We ran r2SCAN+rVV10 on P-4m2 CdZnTe2(100) [zincblende (110)] on F-43m SiC(110) and found that its work of separation (WoS) is 1.16 J m⁻², its minimum atom–atom distance between film and substrate is 2.05 Å and its interface dipole barrier is -0.37 eV.